Formula  System  Method  Remark  Result
a-SiO2 with a surface OH coverage of 4.1 per nm²  reaction HCOOH → O2CH* + H* (by O-H scission, opening one of the surface's Si-O bonds), 1.45 nm² surface unit cell, gas-phase pressure of 10 Pa  transition-state theory on ωB97M-V//r2SCAN+rVV10  r2SCAN+rVV10 missed its lab check on sticking probabilities; a lower path may exist; one patch of a glass that a learned potential made; the product can fall back, so it assumes a further step that takes 1 s; the slab has a lower form; with estimated vibrations  log10(net TOF / s⁻¹) at 150 °C, without competing reactions -6.1; log10(net TOF / s⁻¹) at 250 °C, without competing reactions -5.2; log10(net TOF / s⁻¹) at 350 °C, without competing reactions -6.0; log10(net TOF / s⁻¹) at 450 °C, without competing reactions -7.2
a-Si3N4 surface bearing 4.3 NH2 groups and 4.3 NH groups per nm²  reaction N-H* + HfCp(NMe2)3 → N-Hf(C5H5)(NMe2)2* + HNMe2 (HfCp(NMe2)3 = (cyclopentadienyl)tris(dimethylamido)hafnium) at a full inhibitor layer of methanesulfonic acid (bound by MeSO3H + NH2* → CH3SO3* + NH3; 3.4 per nm²), 1.16 nm² surface unit cell, gas-phase pressure of 10 Pa  transition-state theory on r2SCAN+rVV10  not checked against measurements; a spectator ligand has slipped on or left its metal; from a constrained structure, not a true saddle; its edge-sharing tetrahedra may be unusually reactive; one patch of a glass that a learned potential made; the slab has a lower form; with estimated vibrations  log10(net TOF / s⁻¹) at 150 °C, without competing reactions -25.1; log10(net TOF / s⁻¹) at 250 °C, without competing reactions -21.2; log10(net TOF / s⁻¹) at 350 °C, without competing reactions -18.4